- TiWCo4 (P-6m2), vanadium substitutional on titanium, substituted fraction x = 1/6: r²SCAN+rVV10 electronic density of states near the Fermi level (within about 0.4 eV) 1.110 states/eV per atom, degree of spin polarisation around EF -28.08 %, total spin magnetic moment of the cell 42.09 Bohr magnetons, largest atomic spin magnetic moment 1.777 Bohr magnetons
- Sc3AuIn2 (P4/mmm), (101) surface, film thickness 12.7 Å: vdW-DF3-opt1 workfunction 3.9 eV
- HfNbWC3 (P3m1), (11-20) surface, film thickness 7.9 Å: r²SCAN+D3(BJ) workfunction 3.8 eV
- ZrSnSe4 (Cmc21), 2D form, 1-layer-thick film: GLLB-SC calculated min. direct gap 1.645 eV
- Zr2TaGe6 (C222), (001) surface, 6.9 Å film: HSE06 calculated band-gap energy 0.0 eV
- Sc4GeTe3 (Cmmm), iodine substitutional on tellurium (I_Te) (site 2 of 2), substituted fraction x = 1/12: PET-MAD-S 1.6 (machine-learned potential) substitution energy 1.2 eV
- Bi2InSe4I (C2/m), neutral Bi interstitial, 24-atom cell: PBEsol calculated largest gap near EF 0.467 eV, calculated highest occupied to lowest unoccupied eigenvalue gap 0.000 eV
- UNi4Al (F-43m): MS1 electronic density of states near the Fermi level (within about 0.4 eV) 1.635 states/eV per atom